Calculations on Mo5Si3 (110) covered by CuS (0001) with r2SCAN+rVV10 yield a work of separation of 2.82 J/m², a shortest distance across of 2.27 Å and a contact potential of -0.71 eV.
Calculations on P3121 GaAsO4(0001) on Fm-3m Mg2Sn(111) with r2SCAN+rVV10 yield a work of separation of 2.24 J/m² and a shortest distance across of 1.89 Å.